DFT results

r²SCAN+rVV10 gives the reaction SiH3* → SiH2* + H* (decomposition of an adsorbed fragment; the group's H moves to a surface Si atom that is three or more bonds from its site, and its Si atom bonds to a surface Si atom that is two bonds from its site) at the two atoms of one dimer (Si-SiH3 and Si-H) on otherwise clean Si(001)-2×1 with its in-plane lattice constant strained by −1.5% (2.29 nm² cell) (remark: not checked against measurements; a bare dimer is flat rather than buckled in some state) a reaction energy (ΔE_rxn) of -0.68 eV and a ΔE to the best-site product found of -0.94 eV. PBEsol ΔSCF on r²SCAN+rVV10 geometries predicts that a surface Cu atom (bonded to O, and to Cl of the adsorbate; 0.7 Å below the adsorbate-free surface's top heavy atom; Cu-O 1.85 Å, Cu-adsorbate Cl 2.10 Å) beside reacted SiCl4 (split into Cl3Si (on Cu and O) and Cl (on Cu)) on bare Cu2O(111) (coverage 0.81 per nm²) (remark: its lab check passed, but had no case like this; another termination may be more stable; the surface is metastable, as it has a lower form; includes a rearrangement of the slab; its calibration, in a metal, may not carry over; other products may be lower; less sure for a transition metal in a compound) has a BE(Cu 2p3/2) relative to E_vac of the surface prior to adsorption (single-line experimental calibration) of 937.71 eV. rev-vdW-DF2 gives CH3OH on the Al/Ru-terminated (110) surface of RuAl a nearest surface Ru distance from adsorbate O of 2.28 Å, a d(C–H) in the adsorbate of 1.10 Å, a d(C–O) in the adsorbate of 1.44 Å and a d(O–H) in the adsorbate of 0.98 Å. ωB97X-D3(BJ) gives gaseous SbMe2Ph (name: dimethyl(phenyl)antimony) a Hirshfeld charge q(Sb) of 0.28 e, a charge per CH3 ligand (Hirshfeld) of -0.09 e and a HPA charge on the phenyl ligand of -0.11 e. r²SCAN+rVV10 predicts that La- and Mo-codoped o-ZrO2 (Pca2₁), La at 6.25% and Mo at 3.12% of the cation sublattice (stress-free, one quasi-random Zr29La2MoO64 cell, uniform polarization reversal with oxygen crossing the cation planes, through Pbcm) (remark: not checked against measurements) has an energy barrier to polarisation reversal, ΔEb of 120.5 meV per formula unit, a ΔE between final and initial polarization states, E_final − E_initial, with dopants kept on their original sites of 4.5 meV per formula unit and a Ps = ΔP/2 along the c axis of 67.2 μC/cm2. r²SCAN on HSE06 geometries gives a titanium dopant on a hafnium site (Ti_Hf) in o-HfO2 (Pca2_1, #29) (charge +1, spin 1/2, about C1 symmetry, nucleus: O with 1 Ti at 1.89 Å and 2 Hf at 2.22 to 2.52 Å, 2.29 Å from the atom with the most spin) (remark: a lower, rearranged state exists; the electron may be partly the host's own; in a test radical the isotropic part was over 25% off the all-electron value) an isotropic hyperfine interaction with the oxygen-17 nucleus of -59.4 MHz and an electron–nuclear dipolar coupling constant T for ¹⁷O (A∥ = A_iso + 2T) of -58.5 MHz. r²SCAN+rVV10 gives the reaction SnH2* → Sn* + H2(g) (elimination from an adsorbed fragment; the group's H leaves with one of its own H atoms) bridging neighbouring atoms of two dimers in one row (Ge and Ge) on otherwise H-terminated Ge(001)-(2×1) (2.56 nm² cell) (remark: not checked against measurements) a reaction energy ΔEr to the isolated products of 0.05 eV and a surface reaction energy excluding product desorption of 0.41 eV. LAK on r²SCAN geometries predicts that an In atom (bonded to 5 O and 1 H; to 5 O without the defect; 2.22 Å from the defect) at interstitial H (charge -1; as H on metal; nearest metals Zn at 1.6 Å, Zn at 1.9 Å, In at 2.2 Å, Zn at 3.0 Å and Zn at 3.1 Å) in a-InZnO (In:Zn = 1:3) (remark: such values missed their lab check, which had only other elements; a learned potential made the glass; usually not the lowest form at this charge) has a quadrupole coupling constant C_Q of ¹¹⁵In of 253 MHz. DD-PBE0 on HSE06 geometries predicts that Ti on Mg's site next to interstitial H in MgO (Fm-3m) (charge -1, spin 1, about C3v symmetry) has a total hydrogen spin population of 0.06 electrons, a total magnesium spin population of 0.07 electrons, a total oxygen spin population of 0.23 electrons and a total titanium spin population of 1.65 electrons. rev-vdW-DF2 with HSE06 band edges predicts that palladium at an interstitial site (Pd_i) in rhombohedral YOF (with the pure elements as reservoirs) (remark: a lower state may be missing; not checked against measurements) has a formation energy ΔEf with the Fermi level at the center of the bandgap of 4.52 eV and a stable charge state q at midgap EF of 0.00 e. r²SCAN+rVV10 predicts that the added Co atom (originally bonded to 4 Cl) carrying 1 C2H5 (the surface has 1 Cl fewer) on CoCl2(10-14) + 1 CoCl2 unit (1.49 nm² cell) (remark: another spin state is close in energy) has a net Bader charge on the Co atom of 0.88 e, a Q_Bader(ligands, total) of -0.02 e, an outward displacement of the Co atom of 0.11 Å, a shortest surface bond of the Co atom of 2.17 Å and a remaining surface coordination of the Co atom, ligands excluded of 3. r²SCAN+rVV10 gives F-covered Au(100) at a coverage of 17.8 F atoms/nm², starting from the clean surface (1.34 nm² cell) (remark: a rebuilt layer, which a real surface needn't reach) a q_Au from Bader analysis before modification, averaged over surface Au that will bond to 1 added F of -0.05 e, an average Bader charge on surface Au atoms with 1 added F, after surface modification of 0.31 e, a ⟨d(Au–Au)⟩ of the intact back bonds before modification for surface Au bonded to 1 of the added F atoms of 2.890 Å and a mean Au–Au back-bond length after modification, intact back bonds of surface Au bonded to 1 added F of 2.875 Å. r²SCAN+rVV10 gives the band of the skeletal bend at CH bonded to two C and Hf (the lower in wavenumber of 2 such; 2 modes per cell) at the reacting site before the step O-Hf(C5H5)(OH)2* + H2O → O-Hf(OH)3* + CpH (earlier: HfCp(NMe2)3 binds at O-H and loses NMe2 as HNMe2, then H2O replaces the grafted group's NMe2 with OH, releasing HNMe2 (twice)) on SiO2(101) (α-cristobalite, 4.9 single silanols/nm²) (1.6 nm² cell) a contrib. of named motion to band of 78 %. ωB97M-V/C-PCM//B3LYP-D4 predicts that the aqueous reaction Si(OH)2F-NHSiH3 + H3PO4 + H3O⁺ (Si–N cleavage, silicon nitride cluster model) (3 further explicit waters, etchant at 1 mol/L, its parts already together, associative path) (remark: this method missed its lab check) has a free energy of the pre-reaction complex with respect to the isolated reactants at 25 °C of 22.6 kJ/mol, a ΔG_TS1 relative to the sum of the isolated reactants (Si–O bond making, T = 25 °C) of 27.6 kJ/mol, a ΔGIM relative to the sum of the isolated reactants (adduct intermediate, T = 25 °C) of 7.5 kJ/mol, a Gibbs energy change from the separated reactants to transition state 2 (Si–N bond scission accompanied by 2 hydrogen transfers) at 25 °C of 29.4 kJ/mol and a relative Gibbs energy of the post-reaction complex (25 °C, separated reactants as zero) of -40.8 kJ/mol. r²SCAN+rVV10 predicts that the reaction In-O + HBr → In-Br + H-O of one molecule with one In-O bond in InGaZnO4 in non-crystalline form (at one 2.08 Å bond picked as typical, with the attacked In bonded to 6 O, and the leaving O to 2 Ga and 2 In at angles of 104°, 122° and 131° to the bond, in the product) (remark: a learned potential made the glass; other bonds change too; the molecule falls apart with no barrier; the attacked bond doesn't fully break) has a Bader effective charge of the In being attacked of 1.89 e, a leaving O Bader charge of -1.32 e, a q_Bader(Br of the molecule) of -0.63 e and a net Bader charge on the transferring H of 0.63 e. r²SCAN+rVV10 predicts that Sb_2 on ML 1T-HfS2 (lowest heaped or upright form) has a minimum Sb–Sb distance within the cluster of 2.48 Å, a min. distance to a surface sulfur atom of 3.60 Å, a total Bader charge of the cluster of 0.06 e, a Σm_Hirshfeld over the cluster atoms (spin only) of 0.0 Bohr magnetons and an adhesion energy relative to the free cluster frozen in its supported geometry (positive = bound) of 0.25 eV.